First-principles data

When an ordered monolayer of the amine C6H7N (R-NH2 → RNH2*, R = phenyl) on bare (110) surface of RuO₂ (coverage 5.1 molecules nm⁻², 2 per surface cell) is calculated with r2SCAN+rVV10 on rev-vdW-DF2 geometries (remark: this kind of calculation missed its lab check; r2SCAN+rVV10's magnetism here may be an artefact; such changes were mostly too negative; without spin, though the layer may be magnetic), the work function change upon coating is -2.11 eV.
When the etch step (*O)Si(OH)3 + H2O(g) + H2O(g) → *OH + H2O(g) + Si(OH)4(g) (H2O breaking the last Si-O back bond, with a second H2O as the proton's relay; once the site has reacted with 2 H2O) on α-quartz SiO₂(101̄0) surface with 7.6 vicinal Si-OH groups per nm² (lateral cell size: 1.31 nm²) is calculated with rev-vdW-DF2//r2SCAN+rVV10 (remark: not checked against measurements; other bonds change too), the E_rxn (non-interacting products minus non-interacting reactants) is 0.87 eV and the final-state energy relative to the separated reactants (products still adsorbed) is -0.87 eV.
When α-Ga₂O₃ (R-3c) doped with Nb on 3.12% of the Ga sites (1.3×10²¹ cm⁻³) (periodically repeated neutral dopants, lattice constants fixed at the undoped r2SCAN values) is calculated with r2SCAN (remark: not checked against measurements), the average linear lattice expansion if the cell were free to relax is 0.353 %, the c-axis lattice strain upon cell relaxation is 0.347 %, the in-plane lattice strain (⊥ c) on relaxing the cell is 0.356 %, the solute lattice expansion coefficient (linear strain per solute number density) is 2.72 Å^3 and the computed band gap change due to dopant-induced lattice strain alone is -0.119 eV.
We ran HSE06 on a Zr-on-Al substitution next to a Zn-on-Al substitution in wurtzite aluminum nitride (charge +1, spin 1/2, about Cs symmetry, nucleus: N with 3 Al at 1.85 to 1.88 Å and 1 Zn at 1.96 Å, 3.3 Å from the atom with the most spin, mean of 2 alike) and found that its smallest-magnitude principal value of the ¹⁴N hyperfine tensor is -0.74 MHz, its intermediate-magnitude principal value of the ¹⁴N hyperfine tensor is -0.80 MHz, its ¹⁴N HFC tensor principal value of greatest magnitude is 8.27 MHz and its core-polarization contribution to the ¹⁴N isotropic hyperfine coupling constant is -2.90 MHz.
When interstitial H near the interface of SiO2 on the polar faces of Al0.25Ga0.75N (2.4 Å into the amorphous SiO2 from interface 1, the metal face, (0001), of Al0.25Ga0.75N against SiO2, bonded to 1 O at charge +1, bonded to 1 Al + 1 Si at charge -1) is calculated with r2SCAN (remark: one site in one model; one charge is only metastable; the H stays a proton, with its electrons on the stack's own atoms; the same calculation in HSE06 missed its lab check), the ε(+1/0) − E_VBM, Al₀.₂₅Ga₀.₇₅N is 3.25 eV.
When Ru(Me-amd)2(CO)2 adsorbed on Al-terminated RuAl(100) precovered with 1.9 CH3CH(CH2)CH3 per nm² (1.61 nm² cell, Me-amd: N,N'-dimethylacetamidinate) is calculated with rev-vdW-DF2, the net Bader charge of the adsorbate is -2.12 e, the work-function difference between the surface with and without the adsorbate is -0.58 eV and the ω_max of the adsorbate (harmonic) is 3056 cm⁻¹.
When the reaction Si-N-H* + Si2Cl6 → Si-N-Si(SiCl3)Cl2* + HCl (next cycle's ligand exchange; following N-H* + SiCl4 → N-SiCl3* + HCl and then N-SiCl3* + NH3 → N-SiCl2(NH2)* + HCl and then N-SiCl2(NH2)* + NH3 → N-SiCl(NH2)2* + HCl and then N-SiCl(NH2)2* + NH3 → N-Si(NH2)3* + HCl; the grafted Si is bonded to one NH of the surface; SiCl3 = trichlorosilyl) on NH₂/NH-terminated β-Si₃N₄(0001) (6.0 and 6.0 nm⁻², respectively) (computational cell spanning 1.50 nm^2) is calculated with r2SCAN+rVV10, the post-reaction bond distance R(Si-N) of the newly formed bond is 1.68 Å.
When an O atom (bonded to 2 In and 2 Zn at 1.95 to 2.15 Å) in amorphous In-Zn oxide (In:Zn = 2:1) (defect-free, quenched sample 7) is calculated with r2SCAN (remark: such values missed their lab check; a learned potential made the glass), the ¹⁷O NMR quadrupolar coupling parameter C_Q is 1.74 MHz and the η (EFG) is 0.56.
We ran DLPNO-CCSD(T)/CBS//B3LYP-D4 plus ωB97M-V/SMD solvation on the oxidation of the Si-Si bond in the silicon cluster model SiH(SiH₃)₂-SiH₃ by H₂O₂ in aqueous solution (etchant 1 mol/L, concerted oxidation, no added explicit water molecules) (remark: this method missed its lab check) and found that its ΔGRC relative to isolated reactants (T = 25 °C) is 25.2 kJ mol⁻¹, its activation Gibbs energy ΔG‡ with respect to separated reactants, 2 Si–O bonds forming as Si–Si and O–O bonds break, 25 °C is 170.7 kJ mol⁻¹ and its product-complex free energy at 25 °C, referenced to the free reactants is -471.3 kJ mol⁻¹.
We ran PBEsol ΔSCF on r2SCAN+rVV10 geometries on a surface Al atom (bonded to 3 O, and to F of the adsorbate; 1.7 Å below the adsorbate-free surface's top heavy atom) beside reacted HF (split into F (on Al) and H2O (with OH from the slab, with no bond to the surface)) on OH-terminated α-Al₂O₃(0001) with terminal and bridging OH densities of 5.1 and 5.1 nm⁻², respectively (surface coverage 0.73 nm⁻²) (remark: its lab check passed, but had no case like this; other products may be lower) and found that its Al 2p3/2 BE shift from the substrate signal is 0.25 eV.
We ran r2SCAN+rVV10//rev-vdW-DF2 on the elementary step NH₃* → NH₂* + H* on CO-covered Ru(0001) with 9.8 preadsorbed CO per nm² (periodic surface cell of 1.02 square nanometres) (remark: not checked against measurements) and found that its energy change of the surface reaction, each species adsorbed on its own is 0.46 eV.
When the reaction OH* + tBuOH → OtBu* + H2O (surface group's replacement) on hydroxylated monoclinic HfO₂(1̄11) surface bearing 2.3 terminal OH and 2.3 bridging OH per nm² (computational cell spanning 1.31 nm^2) is calculated with HSE06-D3(BJ)//r2SCAN+rVV10, the computed thin-slab band gap with surface states for the starting surface is 5.93 eV, the energy of the slab's highest occupied state with respect to vacuum prior to reaction is -7.75 eV, the lowest unoccupied orbital energy of the unreacted slab on the vacuum scale is -1.82 eV, the computed thin-slab band gap including surface states at the transition state is 5.66 eV, the computed band gap of the thin slab after the reaction step (surface states included, any gas-phase product removed) is 5.19 eV and the E_HOMO (slab, vs. vacuum, after reaction, any gas product removed) is -6.86 eV.